Formula	Case	Method	Result
aqueous [As(H2PO4)2(OH)4]⁻ ion	octahedral, singlet, ligand bound by 2 phosphoryl O, protonated at phosphoryl O ×4; ligand, in any protonation state: phosphate	ωB97M-V/SMD//B3LYP-D4 with no outer waters	HOMO level -10.744 eV; LUMO eigenvalue (state may have diffuse character) 0.482 eV; ΔE_solv (continuum model) -309.1 kJ/mol; electric dipole moment with respect to the center of mass 16.75 D
[Sn(C2H3N3)2(H2O)3]2+ cation in aqueous media	roughly square pyramidal, singlet, ligand bound by 2 ring N, protonated at ring N ×2; ligand, in any protonation state: 1,2,4-triazole	ωB97M-V/SMD//B3LYP-D4 with no outer waters	HOMO level -9.912 eV; LUMO eigenvalue (state may have diffuse character) 0.625 eV; ΔE_solv (continuum model) -729.1 kJ/mol; electric dipole moment with respect to the center of mass 7.52 D
[La(C5H7O2)(OH)(H2O)4]⁺(aq)	distorted pentagonal bipyramidal, singlet, ligand bound by 2 carbonyl O; ligand, in any protonation state: acetylacetonate	ωB97M-V/SMD//B3LYP-D4 with no outer waters	HOMO level -8.647 eV; LUMO eigenvalue (state may have diffuse character) 0.358 eV; ΔE_solv (continuum model) -402.4 kJ/mol; electric dipole moment with respect to the center of mass 15.53 D
[VO(SO4)(H2O)4] in aqueous solution	distorted octahedral, doublet, ligand bound by 1 sulfuryl O; ligand, in any protonation state: sulfate	ωB97M-V/SMD//B3LYP-D4 with no outer waters	HOMO level -10.035 eV; LUMO eigenvalue (state may have diffuse character) 0.159 eV; ΔE_solv (continuum model) -304.6 kJ/mol; electric dipole moment 25.62 D
aqueous [Rh(C2H3N3)(OH)(H2O)4]²⁺	octahedral, singlet, ligand bound by 1 ring N, protonated at ring N; ligand, in any protonation state: 1,2,4-triazole	ωB97M-V/SMD//B3LYP-D4 with no outer waters	HOMO level -10.106 eV; LUMO eigenvalue (state may have diffuse character) 0.057 eV; ΔE_solv (continuum model) -871.3 kJ/mol; electric dipole moment with respect to the center of mass 7.43 D
[Cu(NH2OH)3(H2O)3]2+ cation in aqueous media	octahedral, doublet, ligand bound by 1 O on N and 2 amine N, protonated at O on N ×2 and amine N; ligand, in any protonation state: hydroxylamine	ωB97M-V/SMD//B3LYP-D4 with no outer waters	HOMO level -10.061 eV; LUMO eigenvalue (state may have diffuse character) -0.662 eV; ΔE_solv (continuum model) -896.3 kJ/mol; electric dipole moment with respect to the center of mass 8.50 D
[Ta(C6H5O3)(OH)4] in aqueous solution	distorted octahedral, singlet, ligand bound by 1 carbonyl O and 1 phenolic O; ligand, in any protonation state: maltolate	ωB97M-V/SMD//B3LYP-D4 with no outer waters	HOMO level -8.760 eV; LUMO eigenvalue (state may have diffuse character) 0.206 eV; ΔE_solv (continuum model) -102.4 kJ/mol; electric dipole moment 12.62 D